Formula & Symmetry & Functional & Result \\
\hline
Ca3Cu10N6 & P4/mmm, tetragonal & the learned potential PET-MAD, at its own relaxed structure and not DFT's & equilibrium volume predicted by a machine-learned interatomic potential 12.35 Å³ per atom; formation energy from a machine learning potential at its own optimized geometries -0.182 eV/atom; ΔE_MLIP vs. competing phases (all phases MLIP-relaxed) 129 meV atom⁻¹ \\
Na2NbO6Os & P2_1/c, monoclinic & HSE & calculated minimum direct band gap 1.17 eV; density 6.22 g/cc; energy above the lowest-energy combination of other phases -8 meV atom⁻¹ \\